Computed values

Q: What does r2SCAN+U give for FeF₂ in Pbcn, no. 60?
A: The electron DOS effective mass is 0.55 mₑ, the N_C (300 K) is 1e+19 per cm³, the spacing of the two lowest conduction bands in the spin channel of the CBM is 0.46 eV, the hole mass is 24 mₑ, the valence-band density-of-states effective mass is 18 mₑ and the valence band effective density of states N_v at 300 K is 1.9e+21 per cm³.

Task: estimate the r2SCAN+rVV10 result for TlAgMgSe₂ in Cmme, no. 67.
Answer: electron DOS effective mass 0.45 mₑ, N_C (300 K) 7.7e+18 per cm³, spacing of the two lowest CBs 0.34 eV, hole mass 0.46 mₑ, valence-band density-of-states effective mass 0.48 mₑ and valence band effective density of states N_v at 300 K 8.2e+18 per cm³

Task: estimate the r2SCAN+rVV10 result for Fr₂RbYbCl₆ in Fm-3m, no. 225.
Answer: electron DOS effective mass 8.0 mₑ, N_C (300 K) 5.6e+20 per cm³, spacing of the two lowest conduction bands in the spin channel of the CBM 4.49 eV, E_CBM(opposite spin) − E_CBM 4.56 eV, hole mass 7.8 mₑ and valence-band density-of-states effective mass 5.2 mₑ

Task: estimate the DFT-r2SCAN result for ScNbIr₂Bi₂ in Pmn2₁, no. 31.
Answer: electron DOS effective mass 0.29 mₑ, N_C (300 K) 3.9e+18 per cm³, spacing of the two lowest CBs 0.08 eV, hole mass 0.54 mₑ, valence-band density-of-states effective mass 1.3 mₑ and valence band effective density of states N_v at 300 K 3.6e+19 per cm³